Computed values

Task: estimate the r²SCAN result for hexagonal La$_{2}$Pd$_{6}$As$_{3}$ (#189) (remark: metallic, and in good metals electrons carry most of the heat).
Answer: Pugh's ratio B/G 2.96, v$_{l}$ 4.37 km s⁻¹, transverse elastic wave velocity v$_{t}$ 2.11 km s⁻¹, average sound velocity 2.37 km s⁻¹, Debye temperature θ$_{D}$ 263 K and minimum lattice thermal conductivity κ$_{min}$ 0.66 W/m·K

Task: estimate the r²SCAN result for orthorhombic CuMnSbS$_{4}$ (#74).
Answer: atomic volume 19.6 A^3/atom